- PdCu2Li2 in R-3m: PET-OMat-S (machine-learned potential) bulk modulus B_0 72 GPa
- VPt3 in Pmmn: GGA-PBEsol bulk modulus B_0 283 GPa